Calculated properties

Formula  Symmetry  Case  Method  Remark  Result
ordered Mg$_{0.5}$Hg$_{0.5}$Te  I$\bar{4}$2d, #122  -  r2SCAN+SOC  -  formation energy from the elements -0.6 eV/atom
CV$_{2}$  P$\bar{3}$m1, #164  -  TM  doubtful: the cell isn't fully relaxed  electronic density of states near the Fermi level (within about 0.4 eV) 0.575 states/eV per atom
SrLa2InN  P4/mmm  -  HSE06  -  atomic volume 28 Å³/atom
Be2SnGeAs4  I-4  +1% biaxial strain in the (001) plane  WC  -  strain energy per atom 1.544 meV atom⁻¹; average of the two in-plane principal stresses (tension taken as positive) 1.224 GPa
Sc6AlN7  R-3  -  r2SCANh  -  calculated VBM–CBM gap 1.2 eV
MgRhCu2  P4/mmm  -  rMS-RPBEl  -  atomic volume 13 Å³/atom
In4Al3P6Sb  Cm  -  PET-OMAD-S (machine-learned potential)  -  formation energy from the elements -0.3 eV/atom
L12 MnPt3  Pm-3m  +1.6% biaxial strain in the (110) plane, other dimensions held  PET-OMat-S (machine-learned potential)  -  min. optical phonon freq. at Γ (imag. as negative) 102.0 cm-1
CaCuO$_{2}$  C2/m, #12  in the CaAuO$_{2}$ lattice  vdW-DF2  -  largest normal-mode wavenumber at the simulation cell's Brillouin-zone center 461.5 cm-1
BaCuSbSe$_{3}$  P2$_{1}$/m, #11  -  r2SCAN  -  formation energy from the elements -0.9 eV/atom
Ba$_{2}$SiO$_{4}$  Fddd, #70  in the Sr$_{2}$SiO$_{4}$ lattice  PBEsol  -  static dielectric constant ε$_{0}$ 9
In$_{4}$N$_{3}$P  Cm, #8  -  PET-OMAD-S (machine-learned potential)  -  Voigt–Reuss–Hill shear modulus 40.46 GPa; Young's modulus E in the Hill approximation 107.5 GPa; ν$_{H}$ 0.328; Vickers hardness H$_{V}$ from an empirical formula 6.110 GPa; longitudinal sound velocity v$_{l}$ (polycrystalline) 5.037 km s⁻¹; isotropic aggregate V$_{S}$ 2.548 km s⁻¹